We ran PBEsol + Boltzmann transport with a constant mean free path on Ru5Ta3B2 (P4/mbm) (DFT-r2SCAN optimised crystal structure) (remark: the same calculation in r2SCAN missed its lab check; so anisotropic that a polycrystal's value can lie far from the mean) and found that its single-band carrier concentration at 295 K from the absolute value of the mean R_H is 0.190 ×10²² cm⁻³. We ran rev-vdW-DF2 on bond scission in adsorbed SiClF3 yielding SiClF2* + F* on the Ni/Si termination of NiSi(010) (Miller indices for b < a < c) (remark: this method missed its lab check) and found that its transition-state energy relative to the adsorbed reactant is 0.74 eV and its transition-state energy referenced to the vapour-phase reactant is 0.49 eV. When the gas-phase dissociation ZrMeF3⁻ → ZrMeF2⁻ + F is calculated with ωB97M-V//ωB97X-D3(BJ) (remark: not checked against measurements), the dissociation energy (T = 0 K) is 6.40 eV. When MoO2Cl2 adsorbed on a full inhibitor layer of acetic acid (bound by AcOH + OH* → C2H3O2* + H2O; 3.4 per nm²), less one molecule per cell, on amorphous SiO2 film surface with an areal OH density of 4.1/nm² (1.45 nm² supercell) is calculated with transition-state theory on optB88-vdW//r²SCAN+rVV10 (remark: not checked against measurements; one patch of a glass that a learned potential made; the slab has a lower form; with estimated vibrations), the E_a(molecular desorption, 400 °C) in the Arrhenius rate law is 0.83 eV, the log10 of the rate constant for non-dissociative desorption in s⁻¹ at 250 °C is 9.6, the log10 of the rate constant for non-dissociative desorption in s⁻¹ at 400 °C is 11.4 and the log10 of the rate constant for non-dissociative desorption in s⁻¹ at 550 °C is 12.5. We ran transition-state theory on r²SCAN+rVV10 on (cyclopentadienyl)tris(dimethylamido)hafnium adsorbed on a full inhibitor layer of HCOOH (bound by HCOOH → CHO2* + ½ H2; 7.6 per nm²), less one molecule per cell, on bare (0001) face of ruthenium (1.57 nm² supercell, gas pressure 10 Pa) (remark: not checked against measurements; with estimated vibrations) and found that its log10 of the equilibrium fractional coverage by the intact molecule at 250 °C, ignoring reactions is -5.6. We ran ωB97X-D3(BJ) on the saddle point for the gas-phase TiF4 + Si2Cl6 → Ti(SiCl3)F3 + SiCl3F silylation reaction (singlet pathway) and found that its absolute value of the imaginary frequency is 86 cm⁻¹, its length of the extra titanium-chlorine bond connecting the two reaction partners is 2.33 Å, its Mayer bond order of the additional Ti–Cl bond between the two reactants is 0.72 and its Hirshfeld charge of the first reactant fragment is -0.14 e. When a Ga atom (bonded to 6 O; 2.57 Å from the defect) at interstitial H (charge +1; as a hydroxyl; nearest metals Zn at 2.4 Å, Zn at 2.5 Å, Ga at 2.6 Å, Zn at 2.7 Å and In at 2.7 Å) in amorphous In-Ga-Zn oxide (In:Ga:Zn = 1:3:2) is calculated with LAK on r²SCAN geometries (remark: such values missed their lab check; a learned potential made the glass), the ⁷¹Ga quadrupolar coupling constant C_Q is 26.6 MHz. We ran LAK on r²SCAN geometries on an O atom (bonded to 3 In and 1 Ga; 2.84 Å from the defect) at interstitial H (charge +1; as a hydroxyl; nearest metals In at 2.6 Å, In at 2.6 Å, Ga at 2.7 Å, In at 3.1 Å and Zn at 3.2 Å) in amorphous In-Ga-Zn oxide (In:Ga:Zn = 10:1:1) (remark: such values missed their lab check; a learned potential made the glass) and found that its ¹⁷O QCC (C_Q) is -2.08 MHz. When gaseous RhH(CO)2 (name: dicarbonylhydridorhodium) is calculated with ωB97M-V without VV10//ωB97X-D3(BJ) (remark: not checked against measurements), the α_iso (static, electronic) is 10.4 Å³. We ran TASK on r²SCAN geometries on SnO2 (P42/mnm) with Nb on 2.08% of the Sn sites (5.7×10²⁰ cm⁻³) (periodic array of neutral dopants, at the undoped r2SCAN lattice, no spin-orbit coupling) (remark: not checked against measurements; dopant states pin the Fermi level, so the carrier count is an estimate) and found that its impurity scattering potential for electrons (rms matrix element times cell volume) at q = 0.57 Å⁻¹ and 1.07 eV from the conduction band edge is 57 eV Å³. When substitutional H at the Cu site 1.0 Å below the Al-terminated θ-CuAl2(001) surface (H sits at the side of the vacancy, whose formation is included) is calculated with rev-vdW-DF2 (remark: this method missed its lab check on pure metals), the substitution energy (H taken from gaseous ½ H2, Cu returned to solid Cu) is 1.03 eV and the segregation energy relative to the equivalent site 3.5 Å below the surface (negative if this site is favored) is -0.43 eV. We ran DFT-HSE06 on orthorhombic Pca2_1 ZrO2 with Gd and Si on 12.5% and 6.25% of the cation sites and compensating V_O on 3.12% of the O sites (fully relaxed, single Zr26Gd4Si2O62 SQS) (remark: not checked against measurements; the polar phase is strongly distorted; 4f levels left out) and found that its computed bandgap (counting any defect levels) is 5.42 eV. We ran a collision-limit estimate on ωB97M-V//PBE0-D3(BJ) on the gas-phase reaction GeCl2(OiPr)2 → GeCl(OiPr)2 + Cl (remark: not checked against measurements) and found that its common logarithm of an upper bound on the high-pressure-limit rate constant in s⁻¹ at 200 °C is -25.6, its common logarithm of an upper bound on the high-pressure-limit rate constant in s⁻¹ at 300 °C is -18.1 and its common logarithm of an upper bound on the high-pressure-limit rate constant in s⁻¹ at 400 °C is -12.8. We ran binary-encounter-Bethe (BEB) theory on Hartree-Fock orbitals with an ωB97M-V threshold on gaseous GaH2(SiMe3) (name: dihydrido(trimethylsilyl)gallium) (remark: not checked against measurements) and found that its 10 eV total electron ionisation (EI) cross-section is 0.252 Å², its 12 eV total electron ionisation (EI) cross-section is 0.834 Å², its 15 eV total electron ionisation (EI) cross-section is 2.40 Å², its 20 eV total electron ionisation (EI) cross-section is 6.27 Å², its 30 eV total electron ionisation (EI) cross-section is 11.4 Å² and its 50 eV total electron ionisation (EI) cross-section is 15.4 Å². We ran transition-state theory on optB88-vdW//r²SCAN+rVV10 on butylsilane adsorbed on TiN(100) (clean surface) (1.16 nm² supercell) (remark: not checked against measurements) and found that its E_a(molecular desorption, 250 °C) in the Arrhenius rate law is 0.95 eV, its log10 of the rate constant for non-dissociative desorption in s⁻¹ at 150 °C is 8.2, its log10 of the rate constant for non-dissociative desorption in s⁻¹ at 250 °C is 10.4, its log10 of the rate constant for non-dissociative desorption in s⁻¹ at 350 °C is 11.8 and its log10 of the rate constant for non-dissociative desorption in s⁻¹ at 450 °C is 12.9. When vacancy-mediated tungsten diffusion in Re (P63/mmc) (occupying the Re lattice site, associated with a missing Re atom) is calculated with DFT-r2SCAN, the Q_B(W, TS) from Bader charge analysis is 0.55 e, the local magnetic moment on W in the transition state is 0.0 μB, the defect relaxation volume in the saddle-point configuration is -1.6 Å³ and the minimum W-Re distance at the transition state is 2.56 Å. We ran RPBE//rev-vdW-DF2 on Mo(CH2CHCH2)Cp(CO)2 adsorbed on Mo(111) (remark: the same calculation in rev-vdW-DF2 missed its lab check; some starts fell apart, so it may be short-lived) and found that its adsorption energy ΔE_ads (exothermic negative) is -1.06 eV and its formation energy referenced to solid Mo and gas-phase CH4, H2O and H2 is 12.66 eV. When the N_O defect in a-In-Zn-O (In/Zn = 1/2) (in place of an O atom that had three Zn neighbors at 1.86, 1.90 and 1.90 Å, Fermi level at the bottom of the conduction band, with 1/2 N2 and 1/2 O2 as references) is calculated with DFT-HSE06 (remark: a learned potential made the glass; not checked against measurements, and a related check on crystals missed; one site in one model), the ΔE_f (charge +1) is 5.00 eV and the ΔE_f (charge -1) is 4.18 eV. When NH3 adsorbed on Si-terminated HfSi(210) (axes b < c < a) is calculated with rev-vdW-DF2 (remark: this method missed its lab check), the adsorption energy ΔE_ads (exothermic negative) is -1.31 eV. We ran DFT-HSE06 on silicon dangling bond with two Si neighbors and one O neighbor, near the interface between Si(001) and SiO2 (1.2 Å into the Si from interface 1, total charge 0, reaction: Si-H + H2O → Si-OH + H2) (remark: one path at one site in one model; not checked against measurements) and found that its reactant-state energy measured from the neutral passivated site and a gas-phase H2O molecule at infinite separation is -0.32 eV and its transition-state energy relative to the isolated neutral passivated site and gas-phase H2O is 1.06 eV. We ran rev-vdW-DF2//r²SCAN+rVV10 on PH3 on free-standing monolayer MoS2 with 1/16 of the top-layer S atoms removed (adsorbed without dissociation, 0.72/nm²) (remark: not checked against measurements) and found that its adsorbate binding energy E_b (more negative = stronger binding) is -0.24 eV. When one H2 molecule on free-standing monolayer 1H-WSe2 with two Se vacancies, one in each face and as close as they can be (dissociated and chemisorbed) is calculated with HSE06-D3(BJ) on r²SCAN+rVV10 geometries (remark: one such state, which may not be the lowest), the computed zone-center energy gap in a periodic sheet of 79 atoms is 1.23 eV. We ran DFT-HSE06 on barium incorporated on the zirconium sublattice in m-ZrO2 (remark: a charge may not be stable) and found that its luminescence band width at room temperature for capture of an electron by the defect with charge -1 is 0.84 eV. We ran r²SCAN+rVV10 on monoclinic P21/c HfO2 doped with 6.25% Sn on the cation sites (in-plane cell vectors of the polar phase's (111) plane scaled by +2% biaxial strain, own orientation of lowest energy, one special quasi-random Hf30Sn2O64 cell) and found that its effective CN of Sn is 6.6, its average bond distance of Sn to its bonded neighbors is 2.113 Å, its effective CN of Hf is 6.7, its average bond distance of Hf to its bonded neighbors is 2.124 Å, its effective CN of O is 3.4 and its average bond distance of O to its bonded neighbors is 2.121 Å.